First-principles data

When Mg3Te2Se (space group #36) (temperature: 600, bands: hse06, carriers: holes, doping: 19) is calculated with AMSET without the carriers' screening of phonons (r2SCAN's bands fitted to HSE06's, with spin-orbit coupling), the mobility of holes at 600 K by AMSET is 4 cm²/(V s), the mobility of holes at 600 K by AMSET along the second-best axis is 4 cm²/(V s), the share of polar phonons in the pure crystal's scattering of holes at 600 K is 91 %, the rate at which polar phonons scatter holes in the pure crystal at 600 K is 233.1 per ps, the mobility with 10¹⁹ holes per cm³ at 600 K by AMSET is 3 cm²/(V s) and the conductivity with 10¹⁹ holes per cm³ at 600 K by AMSET is 5 S/cm.
We ran AMSET without the carriers' screening of phonons (r2SCAN's bands fitted to HSE06's, with spin-orbit coupling) on Ge2TeS2 (space group #9) and found that its mobility of holes at 600 K by AMSET is 6 cm²/(V s), its Seebeck coefficient with 10¹⁹ holes per cm³ at 600 K by AMSET is 436 μV/K, its mobility of holes at 600 K by AMSET along the second-best axis is 6 cm²/(V s), its rate at which polar phonons scatter holes in the pure crystal at 600 K is 232.0 per ps, its share of polar phonons in the pure crystal's scattering of holes at 600 K is 83 % and its conductivity with 10¹⁹ holes per cm³ at 600 K by AMSET is 8 S/cm.
We ran AMSET without the carriers' screening of phonons (r2SCAN's bands fitted to HSE06's, with spin-orbit coupling) on ScNbNi2Ge2 (space group R3m) and found that its mobility of holes at 600 K by AMSET is 28 cm²/(V s), its peak power factor with holes at 600 K by AMSET is 54.0 μW/(cm K²), its Seebeck coefficient with 10¹⁹ holes per cm³ at 600 K by AMSET is 513 μV/K, its peak figure of merit with holes at 600 K for an assumed lattice is 1.58, its mobility of holes at 600 K by AMSET along the second-best axis is 41 cm²/(V s) and its rate at which polar phonons scatter holes in the pure crystal at 600 K is 40.5 per ps.
We ran AMSET without the carriers' screening of phonons (r2SCAN's bands fitted to HSE06's, with spin-orbit coupling) on CuZn2AlTe4 (space group #121) and found that its mobility of holes at 600 K by AMSET is 43 cm²/(V s), its peak power factor with holes at 600 K by AMSET is 17.3 μW/(cm K²), its Seebeck coefficient with 10¹⁹ holes per cm³ at 600 K by AMSET is 370 μV/K, its peak figure of merit with holes at 600 K for an assumed lattice is 0.65, its mobility of holes at 600 K by AMSET along the second-best axis is 43 cm²/(V s) and its rate at which polar phonons scatter holes in the pure crystal at 600 K is 71.3 per ps.
When hexagonal antiperovskite Ba3SbN (space group #194) is calculated with AMSET without the carriers' screening of phonons (r2SCAN's bands fitted to HSE06's, with spin-orbit coupling), the mobility of holes at 600 K by AMSET is 22 cm²/(V s), the peak power factor with holes at 600 K by AMSET is 3.9 μW/(cm K²), the Seebeck coefficient with 10¹⁹ holes per cm³ at 600 K by AMSET is 269 μV/K, the peak figure of merit with holes at 600 K for an assumed lattice is 0.19, the mobility of holes at 600 K by AMSET along the second-best axis is 20 cm²/(V s) and the rate at which polar phonons scatter holes in the pure crystal at 600 K is 203.6 per ps.
When CuGaSeS (space group I212121) is calculated with AMSET without the carriers' screening of phonons (r2SCAN's bands fitted to HSE06's, with spin-orbit coupling), the mobility of holes at 600 K by AMSET is 23 cm²/(V s), the peak power factor with holes at 600 K by AMSET is 24.9 μW/(cm K²), the Seebeck coefficient with 10¹⁹ holes per cm³ at 600 K by AMSET is 446 μV/K, the peak figure of merit with holes at 600 K for an assumed lattice is 0.76, the mobility of holes at 600 K by AMSET along the second-best axis is 23 cm²/(V s) and the rate at which polar phonons scatter holes in the pure crystal at 600 K is 90.8 per ps.
We ran AMSET without the carriers' screening of phonons (r2SCAN's bands fitted to HSE06's, with spin-orbit coupling) on NaSbI4 (space group P2/c) (temperature: 600, bands: hse06, carriers: holes, doping: 19) and found that its mobility of holes at 600 K by AMSET is 1 cm²/(V s), its mobility of holes at 600 K by AMSET along the second-best axis is 1 cm²/(V s), its share of polar phonons in the pure crystal's scattering of holes at 600 K is 94 %, its rate at which polar phonons scatter holes in the pure crystal at 600 K is 740.2 per ps, its mobility with 10¹⁹ holes per cm³ at 600 K by AMSET is 1 cm²/(V s) and its conductivity with 10¹⁹ holes per cm³ at 600 K by AMSET is 2 S/cm.
When Y2Se2S (space group Immm) is calculated with AMSET without the carriers' screening of phonons (r2SCAN's bands fitted to HSE06's, with spin-orbit coupling), the mobility of holes at 600 K by AMSET is 13 cm²/(V s), the peak power factor with holes at 600 K by AMSET is 2.8 μW/(cm K²), the Seebeck coefficient with 10¹⁹ holes per cm³ at 600 K by AMSET is 295 μV/K, the peak figure of merit with holes at 600 K for an assumed lattice is 0.14, the mobility of holes at 600 K by AMSET along the second-best axis is 11 cm²/(V s) and the rate at which polar phonons scatter holes in the pure crystal at 600 K is 244.7 per ps.
We ran AMSET without the carriers' screening of phonons (r2SCAN's bands fitted to HSE06's, with spin-orbit coupling) on LaZnPO (space group #129) and found that its mobility of holes at 600 K by AMSET is 12 cm²/(V s), its peak power factor with holes at 600 K by AMSET is 11.7 μW/(cm K²), its Seebeck coefficient with 10¹⁹ holes per cm³ at 600 K by AMSET is 419 μV/K, its peak figure of merit with holes at 600 K for an assumed lattice is 0.47, its mobility of holes at 600 K by AMSET along the second-best axis is 17 cm²/(V s) and its rate at which polar phonons scatter holes in the pure crystal at 600 K is 212.6 per ps.
When chalcopyrite MgSiP2 is calculated with AMSET without the carriers' screening of phonons (r2SCAN's bands fitted to HSE06's, with spin-orbit coupling), the mobility of holes at 600 K by AMSET is 30 cm²/(V s), the peak power factor with holes at 600 K by AMSET is 19.5 μW/(cm K²), the Seebeck coefficient with 10¹⁹ holes per cm³ at 600 K by AMSET is 397 μV/K, the peak figure of merit with holes at 600 K for an assumed lattice is 0.61, the mobility of holes at 600 K by AMSET along the second-best axis is 27 cm²/(V s) and the rate at which polar phonons scatter holes in the pure crystal at 600 K is 67.5 per ps.
We ran AMSET without the carriers' screening of phonons (r2SCAN's bands fitted to HSE06's, with spin-orbit coupling) on CuCdGaS3 (space group Cc) (temperature: 600, bands: hse06, carriers: holes, doping: 19) and found that its mobility of holes at 600 K by AMSET is 9 cm²/(V s), its mobility of holes at 600 K by AMSET along the second-best axis is 6 cm²/(V s), its share of polar phonons in the pure crystal's scattering of holes at 600 K is 93 %, its rate at which polar phonons scatter holes in the pure crystal at 600 K is 176.6 per ps, its mobility with 10¹⁹ holes per cm³ at 600 K by AMSET is 7 cm²/(V s) and its conductivity with 10¹⁹ holes per cm³ at 600 K by AMSET is 12 S/cm.
We ran AMSET without the carriers' screening of phonons (r2SCAN's bands fitted to HSE06's, with spin-orbit coupling) on Ag2In2TeS3 (space group #5) and found that its mobility of holes at 600 K by AMSET is 7 cm²/(V s), its peak power factor with holes at 600 K by AMSET is 5.9 μW/(cm K²), its Seebeck coefficient with 10¹⁹ holes per cm³ at 600 K by AMSET is 427 μV/K, its peak figure of merit with holes at 600 K for an assumed lattice is 0.28, its mobility of holes at 600 K by AMSET along the second-best axis is 6 cm²/(V s) and its rate at which polar phonons scatter holes in the pure crystal at 600 K is 179.9 per ps.